DFT results

HfZr$_3$O$_8$ (Amm2), neutral hafnium antisite on the zirconium site ($\mathrm{Hf_{Zr}}$) (site 2 of 2), supercell size: 24 atoms by PBEsol → avg. 1NN radial relaxation around the defect (+ outward, − inward) -0.007 Å, maximum change in position of a host atom 0.010 Å
GaAlSb2 (P-4m2), (100) surface, 19.6 Å film by HSE06@PBE → calculated E$_{gap}$ 1.1 eV
LaPd$_2$As$_2$ (Fmmm) by LDA → volume 19 A^3/atom
LiNO₃ (R3̄c), neutral N vacancy (V_N), supercell of 40 atoms by PBEsol+D3 → net spin magnetic moment per cell 1 Bohr magnetons, largest atomic spin magnetic moment 0.375 Bohr magnetons
Ti$_2$Mo$_2$CN (I$\bar{4}$m2), neutral molybdenum vacancy ($\mathrm{V_{Mo}}$), 30-atom cell, μ$_i$ = μ$_i$(pure element) by r²SCAN (remark: doubtful: it includes the strain energy of another functional's geometry) → E$_{form}$ 2.1 eV
MgO (Fm-3m), (001) surface, 8.5 Å film by LDA (VWN) (remark: doubtful: it includes the strain energy of another functional's geometry) → surface formation energy 1.2 J m-2 [observed: surface energy 1.2 J/m² (rock-salt, (001) face)]
YCuAs$_2$ (P4/nmm), gallium substitutional on arsenic ($\mathrm{Ga_{As}}$) (4-fold site), sublattice concentration 1/16 by r²SCAN (remark: doubtful: it includes the strain energy of another functional's geometry) → energy of substitution 1.6 eV
Ge2Si3 (P-1), As substituting for Si (next to 3 Ge and 1 Si), 1 in 18 by PBEsol → energy of substitution 0.5 eV
InSn (P4/mmm) by PBE → density 6.979 g/cm^3, mean NN distance 3.311 Å, average distance from In to its 12 nearest neighbors 3.404 Å, average distance from Sn to its 12 nearest neighbors 3.404 Å
ScGaN$_2$(10$\bar{1}$0) (R$\bar{3}$m), 4.5-Å-thick slab by PBEsol → ionization energy 3.0 eV
Ba$_2$AlTaO$_6$ (Fm$\bar{3}$m), neutral aluminum vacancy ($\mathrm{V_{Al}}$), supercell size: 40 atoms by PBE (remark: doubtful: the moment doesn't fit the electron count, so bands are partly filled on this k-mesh) → calculated widest DOS gap near the Fermi level E$_F$ 3.421 eV, calculated occupied-unoccupied gap 0.000 eV
WSiC$_2$(11$\bar{2}$0) (R3m), 7.8-Å-thick slab by PBE → mean NN distance 1.897 Å, extent of the slab's atomic coordinates along the surface normal 6.529 Å, minimum interatomic distance 1.807 Å